With DFT-r2SCAN, we obtain for MgZnO₂ (space group P3m1) (remark: without LO-TO splitting) a maximum zone-center phonon frequency (no LO-TO splitting) of 541 1/cm.
With DFT (LDA), we obtain for WHfO4 (space group Pnc2) (remark: doubtful: it includes the strain energy of another functional's geometry) a formation energy per atom of -2.9 eV per atom.